bare copper(111), tricarbonyl(1,3-cyclohexadiene)ruthenium adsorbed on a full inhibitor layer of acetylacetone (enol) (bound by Hacac → C5H7O2* + ½ H2; 2.7 per nm²), less one molecule per cell,, 1.48 nm² surface unit cell
functional: r2SCAN+rVV10
remark: the inhibitors move aside, over an unknown barrier
d(C_ads–Cu_surf), shortest: 2.19 angstrom
d(Ru_ads–Cu_surf), shortest: 2.57 angstrom
vertical distance of the precursor's Ru above the undisturbed layer's highest heavy atom: -1.3 angstrom
net Bader charge on the adsorbed molecule: -0.63 e

bare ruthenium(0001), bis(ethylcyclopentadienyl)ruthenium adsorbed on a full inhibitor layer of (tert-butyl)(dimethylamino)dimethylsilane (bound by SiMe2(tBu)(NMe2) → SiC8H20N* + ½ H2; 1.9 per nm²), less one molecule per cell,, 1.57 nm² surface unit cell
functional: r2SCAN+rVV10
remark: not checked against measurements; the inhibitors move aside, over an unknown barrier
E_ads of the molecule (negative = bound): -1.77 eV